formula; space group; case; theory; remark; result
Al₃Ru₂; #139; yttrium impurity atoms dissolved, element-rich limits at μi = μi(pure element) or where a vacancy formation energy reaches zero, other compounds neglected; optB86b-vdW on r2SCAN geometries; "the same calculation in r2SCAN missed its lab check; this route is in doubt"; "Ru-rich equilibrium activation enthalpy of diffusion via V_Ru, with its most stable site as the zero of energy 7.06 eV; Q (V_Al mechanism, equilibrium, Ru-rich, from the most stable site) 3.14 eV; Q (V_Ru mechanism, equilibrium, Al-rich, from the most stable site) 3.04 eV; Al-rich equilibrium activation enthalpy of diffusion via V_Al, with its most stable site as the zero of energy 4.69 eV"
RuSi; #221; niobium impurity atoms dissolved, element-rich limits at μi = μi(pure element) or where a vacancy formation energy reaches zero, other compounds neglected; r2SCAN; "this method missed its lab check; may not be converged with the cell's size; this route is in doubt"; "Ru-rich equilibrium activation enthalpy of diffusion via V_Ru, with its most stable site as the zero of energy 4.38 eV; Q (V_Si mechanism, equilibrium, Ru-rich, from the most stable site) 4.06 eV; Q (V_Ru mechanism, equilibrium, Si-rich, from the most stable site) 4.11 eV; Si-rich equilibrium activation enthalpy of diffusion via V_Si, with its most stable site as the zero of energy 4.87 eV"
TiRu; #221; zinc impurity atoms dissolved, element-rich limits at μi = μi(pure element) or where a vacancy formation energy reaches zero, other compounds neglected; RPBE on r2SCAN geometries; "the same calculation in r2SCAN missed its lab check; this route is in doubt"; "Ru-rich equilibrium activation enthalpy of diffusion via V_Ru, with its most stable site as the zero of energy 8.28 eV; Q (V_Ru mechanism, equilibrium, Ti-rich, from the most stable site) 4.84 eV"